Computed values

Q: What does r2SCAN+rVV10 give for monoclinic Li₃PaPu₂Te₆ in #12?
A: The site moments (Pa) is 1.17 μB and the site moments (Pu) is 5.19 μB.